{"compound": "clean CoSi₂(111) surface with Si–Co–Si trilayer termination", "system": "surface Si atom (bonded to 3 Co and Si, and to O of the adsorbate; 1.3 Å below the adsorbate-free surface's top heavy atom) beside adsorbed atomic O, coverage 0.91 per nm²", "method": "r2SCAN ΔSCF on r2SCAN+rVV10 geometries", "remark": "its lab check passed, but had no case like this; a bond of the surface opens", "Si 2p3/2 core-level binding energy (CLBE, Fermi-level reference, aligned to one measured peak) [eV]": 99.92, "Si 2p3/2 chemical shift referenced to the substrate's own Si 2p3/2 line [eV]": 0.53, "initial-state component of the Si 2p3/2 binding energy shift with respect to the substrate line [eV]": 0.39, "Si 2p3/2 final-state shift vs. the substrate line [eV]": 0.14}
{"compound": "amorphous form of InGaZnO₄", "system": "O atom (bonded to 2 Ga and 1 Zn; 2.90 Å from the defect) at an O vacancy holding two H (charge 0; as two H on metals; the missing O was bonded to 1 Ga and 3 Zn; nearest metals Zn at 1.7 Å, Zn at 1.9 Å, Zn at 2.5 Å, Ga at 3.1 Å and In at 3.4 Å)", "method": "HSE06 on r2SCAN geometries", "remark": "such values missed their lab check; a learned potential made the glass; the sign means little, as η is near 1", "¹⁷O quadrupole coupling C_Q (eQV_zz/h) [MHz]": 4.94}
{"compound": "3C-carborundum", "system": "interstitial carbon (Cᵢ), in its lowest form at each charge", "method": "DFT-HSE06", "remark": "not checked against measurements", "formation enthalpy change ΔH_f of the defect (q = +1, E_F = E_VBM) at -1.5% hydrostatic volumetric strain [meV]": 259, "formation enthalpy change ΔH_f of the defect (q = +1, E_F = E_VBM) at +1.5% hydrostatic volumetric strain [meV]": -252, "formation energy shift for q = +1 at E_F = E_V under -2% in-plane biaxial strain on (001), energetically preferred orientation [meV]": 296, "formation energy shift for q = +1 at E_F = E_V under +2% in-plane biaxial strain on (001), energetically preferred orientation [meV]": -570, "strain-induced shift in formation energy for the lowest-energy defect orientation, uniaxial stress along [110], -1% strain, q = +1, E_F = E_VBM [meV]": 125, "strain-induced shift in formation energy for the lowest-energy defect orientation, uniaxial stress along [110], +1% strain, q = +1, E_F = E_VBM [meV]": -157}
{"compound": "clean (110) facet of W", "system": "Mo(CO)6 adsorbed on a full inhibitor layer of benzaldehyde (bound by benzaldehyde → C7H5O* + ½ H2; 2.0 per nm²), 1.48 nm² cell", "method": "r2SCAN+rVV10", "remark": "not checked against measurements", "non-dissociative adsorption energy (negative if bound) [eV]": -0.68}